Computed values

Q: What does rev-vdW-DF2 with spin-orbit coupling give for single-layer MoSe₂ stacked on polar single-layer CuBiP₂Se₆ (2×2 on 1×1 cells, the polar layer strained to fit, as the polar layer's dipole switches from away from MoSe2 to toward it) (remark: not checked against measurements)?
A: The average ESP shift at MoSe₂ sites relative to polar-layer sites is 0.330 V.